Calculated properties

r2SCAN+rVV10 with HSE06 band edges gives a Pt(111) coating on Li2O(111) (antifluorite structure) an n-type Schottky barrier of 5.47 eV.

In experiments on Pd on Ga2O3 (β), the Schottky barrier for electrons is 1.28 eV (single crystal, (010) face, 300 K, C-V). r2SCAN+rVV10 with HSE06 band edges gives Pd(111) on Ga2O3(010) (β-gallia structure) an n-type Schottky barrier of 1.62 eV.

r2SCAN+rVV10 with HSE06 band edges predicts that AuSn(10-11)/SrS(100) (remark: this method failed a lab check: a barrier's change between two metals on one substrate) has an n-type Schottky barrier of 1.51 eV and a p-type Schottky barrier of 1.90 eV.

r2SCAN+rVV10 with HSE06 band edges predicts that InBi(001)/YN(100) (remark: this method failed a lab check: a barrier's change between two metals on one substrate) has an n-type Schottky barrier of 0.259 eV and a p-type Schottky barrier of 0.806 eV.

In the lab, W on Si shows a Schottky barrier for electrons of 0.65 eV (photoelectric response) and a Schottky barrier for holes of 0.45 eV (300 K). r2SCAN+rVV10 with HSE06 band edges predicts that α-W(111)/Si(111), fit 2 (remark: this method failed a lab check: a barrier's change between two metals on one substrate) has an n-type Schottky barrier of 0.216 eV and a p-type Schottky barrier of 0.899 eV.

r2SCAN+rVV10 with HSE06 band edges predicts that Pm-3n Nb3Sn(110) on P-62m NaO(10-10) (remark: this method failed a lab check: a barrier's change between two metals on one substrate) has an n-type Schottky barrier of 0.635 eV and a p-type Schottky barrier of 3.34 eV.

r2SCAN+rVV10 with HSE06 band edges predicts that NiS(10-11)/SrCO3(100) (remark: this method failed a lab check: a barrier's change between two metals on one substrate) has an n-type Schottky barrier of 3.57 eV and a p-type Schottky barrier of 2.84 eV.

r2SCAN+rVV10 with HSE06 band edges gives Zr(0001)/CaNb2O6(100), fit 2 (remark: this method failed a lab check: a barrier's change between two metals on one substrate) an n-type Schottky barrier of 0.805 eV and a p-type Schottky barrier of 4.48 eV.

r2SCAN+rVV10 with HSE06 band edges gives Au(110)/RbErS2(10-14), fit 3 (remark: this method failed a lab check: a barrier's change between two metals on one substrate; 4f levels left out) an n-type Schottky barrier of 1.28 eV and a p-type Schottky barrier of 1.88 eV.

r2SCAN+rVV10 with HSE06 band edges predicts that NiAl(110)/KBr(110), fit 3 (remark: this method failed a lab check: a barrier's change between two metals on one substrate) has an n-type Schottky barrier of 2.58 eV and a p-type Schottky barrier of 2.93 eV.

r2SCAN+rVV10 with HSE06 band edges predicts that NbIr3(110)/CaF2(110) (remark: this method failed a lab check: a barrier's change between two metals on one substrate) has an n-type Schottky barrier of 3.00 eV and a p-type Schottky barrier of 6.50 eV.

r2SCAN+rVV10 with HSE06 band edges predicts that I4/mcm CoSn2(101) on F-43m SiC(110) (remark: this method failed a lab check: a barrier's change between two metals on one substrate) has an n-type Schottky barrier of 0.515 eV and a p-type Schottky barrier of 1.71 eV.

r2SCAN+rVV10 with HSE06 band edges gives Pt(110)/TlBr(110) (remark: this method failed a lab check: a barrier's change between two metals on one substrate) an n-type Schottky barrier of 0.719 eV and a p-type Schottky barrier of 1.13 eV.

r2SCAN+rVV10 with HSE06 band edges predicts that TiN(100)/AlInAs2(001) [zincblende (100)] (remark: this method failed a lab check: a barrier's change between two metals on one substrate) has an n-type Schottky barrier of 0.668 eV and a p-type Schottky barrier of 0.730 eV.

r2SCAN+rVV10 with HSE06 band edges gives Mg(10-11)/MnO2(110) (remark: this method failed a lab check: a barrier's change between two metals on one substrate) an n-type Schottky barrier of 0.0507 eV and a p-type Schottky barrier of 1.72 eV.

r2SCAN with HSE06 band edges gives TiN on an In2AsP(001) substrate (remark: this method failed a lab check: a barrier's change between two contacts on one III–V crystal; this method failed a lab check: a barrier's change between two nitrides or other such compounds on Si or Ge) an n-type Schottky barrier of -0.0900 eV and a p-type Schottky barrier of 0.841 eV.